Calculated properties

bixbyite indium(III) oxide, arsenic atom occupying an oxygen lattice site, with the pure elements as reservoirs by HSE06 hybrid DFT (remark: an unsure finite-size correction; not checked against measurements) → formation energy at the VBM for charge state +7 -4.86 eV
a-InGaZnO (In:Ga:Zn = 2:1:1), In atom (neighbours O at 2.04, 2.10, 2.13, 2.16 and 2.23 Å; nearest metal In at 3.04 Å; 4.28 Å from the defect) at an O vacancy (charge +1; the missing O was bonded to 2 In, 1 Ga and 1 Zn; nearest metals Ga at 2.2 Å, Zn at 2.2 Å, In at 2.4 Å, In at 2.7 Å and In at 3.2 Å) by LAK on r2SCAN geometries (remark: not checked against measurements; a learned potential made the glass; the isotropic part lacks core polarization; this form is never the stable one in HSE06) → isotropic part of the ¹¹⁵In hyperfine tensor 38.6 MHz, A_min(¹¹⁵In) (hyperfine principal value of smallest magnitude) 37.8 MHz, ¹¹⁵In HFCC (intermediate-magnitude principal component) 38.0 MHz, A_max(¹¹⁵In) (hyperfine principal value of largest magnitude) 40.0 MHz
Co in P63/mmc, under a constant hydrostatic pressure of 8 GPa, in shear on (0001) along [1-100], other stresses relaxed, stress and strain counted from the hydrostatic state by DFT (PBEsol) → total magnetization per 2-atom cell under 0% shear strain 3.1 μ_B, total magnetization per 2-atom cell under 1.4% shear strain 3.1 μ_B, total magnetization per 2-atom cell under 3.5% shear strain 3.1 μ_B, total magnetization per 2-atom cell under 7% shear strain 3.11 μ_B, total magnetization per 2-atom cell under 8.8% shear strain 3.12 μ_B, total magnetization per 2-atom cell under 9.6% shear strain 3.12 μ_B
amorphous InGaZnO4 with 6.9 OH per nm², W atom (in C8H18N2W; bonded to 2 N, and to 2 O of the surface) of the adsorbed product of the step O-H* + O-W(NtBu)2(NMe2)* → (O)2W(NtBu)2* + HNMe2 (earlier: W(NtBu)2(NMe2)2 binds at O-H and loses NMe2 as HNMe2), coverage 0.86 per nm² by PBEsol ΔSCF on r2SCAN+rVV10 geometries (remark: its lab check passed, but had no case like this; one small patch, and a learned potential made the glass; the surface is metastable, as it has a lower form; its calibration, in a metal, may not carry over; the product may have lower forms; less sure for a transition metal in a compound) → binding energy E_b of the tungsten 4f7/2 level with respect to the vacuum level of the surface without adsorbates (calibrated to one measured line) 38.21 eV
Ga-Zn-O in the amorphous phase (Ga:Zn at. ratio 2:1), O atom (bonded to 2 Ga and 1 Zn; 3.51 Å from the defect) at an O vacancy (charge +2; the missing O was bonded to 3 Ga; nearest metals Ga at 2.5 Å, Ga at 3.3 Å, Zn at 3.3 Å, Zn at 3.4 Å and Ga at 3.5 Å) by r2SCAN meta-GGA (remark: such values missed their lab check; a learned potential made the glass; includes a lasting rearrangement of the glass) → ¹⁷O quadrupolar coupling constant C_Q 6.02 MHz, EFG asymmetry parameter η 0.61
gaseous Mo(NMe2)3, name: tris(dimethylamido)molybdenum by binary-encounter-Bethe (BEB) theory on G0W0 levels//ωB97X-D3(BJ) (remark: not checked against measurements) → total electron impact ionisation cross-section at 50 eV 32.3 Å², total electron impact ionisation cross-section at 70 eV 33.8 Å², total electron impact ionisation cross-section at 100 eV 32.6 Å², total electron impact ionisation cross-section at 200 eV 25.6 Å², total electron impact ionisation cross-section at 500 eV 15.0 Å², total electron impact ionisation cross-section at 1000 eV 9.03 Å²
transition structure for formation of SnH4 and BH2Cl via gas-phase ligand exchange of SnH3Cl with BH3, singlet path by ωB97X-D3(BJ) → absolute value of the imaginary frequency 211 cm⁻¹, length of the additional Sn-B bond between the two reactants 2.59 Å, order of the additional tin-boron bond between the two reacting species from Mayer analysis 0.21, Hirshfeld fragment charge (first reactant) 0.23 e
dissociation of adsorbed CH3CHC into adsorbed CH2CHC and H on Rh(100) by RPBE//rev-vdW-DF2 → transition-state energy relative to the adsorbed reactant 0.71 eV